Task: estimate the r2SCAN result for near-interfacial O_i defect in an a-HfO2/a-In2O3 stack (1.1 Å into the amorphous In2O3 from interface 2, bonded to 2 In + 1 O at charge +2, bonded to 1 Hf + 3 In at charge -2) (remark: one site in one model; one charge is only metastable; the glass itself may hold the carrier; includes a wider rearrangement of the stack; the defect moves or rebonds away from this site; not converged with the cell's size; the same calculation in HSE06 missed its lab check).
Answer: transition level above valence band of amorphous In2O3 (0/-1) 1.37 eV